Computed values

CuRhBr$_{6}$ [C2/m]
functional: HSE06
max. abs. magnetic moment per Cu atom (within atomic spheres): 0.54 μB
max. abs. magnetic moment per Br atom (within atomic spheres): 0.26 μB
max. abs. magnetic moment per Rh atom (within atomic spheres): 0.16 μB

K$_{5}$IrO$_{6}$ [C2/m]
functional: HSE06
max. abs. magnetic moment per Ir atom (within atomic spheres): 0.80 μB
max. abs. magnetic moment per O atom (within atomic spheres): 0.23 μB

C$_{6}$H$_{16}$Cu$_{2}$F$_{4}$N$_{2}$O$_{6}$P$_{2}$ [P2$_{1}$/c]
functional: HSE06
max. abs. magnetic moment per Cu atom (within atomic spheres): 0.79 μB

CsPbPdCl$_{6}$ [C2]
functional: HSE06
max. abs. magnetic moment per Pd atom (within atomic spheres): 0.55 μB
max. abs. magnetic moment per Cl atom (within atomic spheres): 0.15 μB

Na6VF8 [Fm-3m]
functional: HSE06
max. abs. magnetic moment per V atom (within atomic spheres): 2.26 μB

(NH$_{4}$)$_{2}$MnCl$_{6}$ [I4/m]
functional: HSE06
max. abs. magnetic moment per Mn atom (within atomic spheres): 3.17 μB

Fr2MnCl5 [I4mm]
functional: HSE06
max. abs. magnetic moment per Mn atom (within atomic spheres): 3.69 μB

Cs2MnAuBr6 [I4/mmm]
functional: HSE06
max. abs. magnetic moment per Mn atom (within atomic spheres): 4.35 μB
max. abs. magnetic moment per Au atom (within atomic spheres): 0.32 μB

ScTiCo$_{2}$Sb$_{2}$ [Pmn2$_{1}$]
functional: HSE06
max. abs. magnetic moment per Co atom (within atomic spheres): 1.27 μB
max. abs. magnetic moment per Ti atom (within atomic spheres): 0.76 μB
max. abs. magnetic moment per Sc atom (within atomic spheres): 0.14 μB

Sr$_{3}$RuN$_{3}$ [P6$_{3}$/m]
functional: HSE06
max. abs. magnetic moment per Ru atom (within atomic spheres): 0.76 μB
max. abs. magnetic moment per N atom (within atomic spheres): 0.19 μB

TlNiInBr$_{6}$ [P312]
functional: HSE06
max. abs. magnetic moment per Ni atom (within atomic spheres): 1.65 μB

KVBrCl$_{4}$ [C2/m]
functional: HSE06
max. abs. magnetic moment per V atom (within atomic spheres): 0.92 μB

Sr$_{2}$AgCl$_{6}$ [P2$_{1}$/c]
functional: HSE06
max. abs. magnetic moment per Ag atom (within atomic spheres): 0.41 μB
max. abs. magnetic moment per Cl atom (within atomic spheres): 0.13 μB

LiBaCoF6 [P21/c]
functional: HSE06
max. abs. magnetic moment per Co atom (within atomic spheres): 3.16 μB
max. abs. magnetic moment per F atom (within atomic spheres): 0.14 μB

Ag$_{3}$MgF$_{6}$ [P2$_{1}$/c]
functional: HSE06
max. abs. magnetic moment per Ag atom (within atomic spheres): 0.63 μB

Sr$_{2}$N$_{2}$Br [C2/c]
functional: HSE06
max. abs. magnetic moment per N atom (within atomic spheres): 0.14 μB

caledonite (Pb$_{5}$Cu$_{2}$(CO$_{3}$)(SO$_{4}$)$_{3}$(OH)$_{6}$)
functional: HSE06
max. abs. magnetic moment per Cu atom (within atomic spheres): 0.77 μB

AgCu$_{7}$F$_{12}$ [Im$\bar{3}$]
functional: HSE06
max. abs. magnetic moment per Cu atom (within atomic spheres): 0.60 μB

CrVWO$_{6}$ [P$\bar{3}$1c]
functional: HSE06
max. abs. magnetic moment per Cr atom (within atomic spheres): 2.44 μB
max. abs. magnetic moment per V atom (within atomic spheres): 1.59 μB

Ag$_{3}$Cl$_{4}$F [Cc]
functional: HSE06
max. abs. magnetic moment per Ag atom (within atomic spheres): 0.40 μB
max. abs. magnetic moment per Cl atom (within atomic spheres): 0.15 μB

IrTa(PO$_{4}$)$_{3}$ [P1]
functional: HSE06
max. abs. magnetic moment per Ir atom (within atomic spheres): 0.51 μB

MnOF [C2/m]
functional: HSE06
max. abs. magnetic moment per Mn atom (within atomic spheres): 3.35 μB

SrZr$_{2}$F$_{11}$ [Ibam]
functional: HSE06
max. abs. magnetic moment per F atom (within atomic spheres): 0.17 μB

Cs$_{3}$RbMn$_{2}$Br$_{9}$ [P$\bar{3}$m1]
functional: HSE06
max. abs. magnetic moment per Mn atom (within atomic spheres): 4.32 μB